First-principles data

Lu2NiMnO6 in P21/c, at 300 K by r²SCAN+U → lattice thermal conductivity κL 6.5 W/(m K), kL (no isotope scattering) 6.5 W/(m K), lattice thermal conductivity of a polycrystal with 100 nm grains 3.9 W/(m K), thermal diffusivity α (lattice only) 2.1 mm²/s, constant-volume volumetric heat capacity ρc_v 3.03 MJ/(m³ K), heat-capacity-weighted anharmonic phonon linewidth as a percentage of frequency 1.8
CuPtPS2 in Cmc21, No. 36 by r2SCAN → formation energy -0.55 eV atom⁻¹
AuAsS in Pca21, No. 29, at 300 K by r²SCAN+rVV10 → grain-interior phonon thermal conductivity parallel to a at 100 nm grain size 0.90 W/(m K), single-grain lattice thermal conductivity κl (b axis, 100 nm grain) 9.7 W/(m K), c-axis κph within one 100 nm crystallite 8.1 W/(m K)
LaC6N9 in Cmcm, No. 63 by r2SCAN → ε(0) 5.6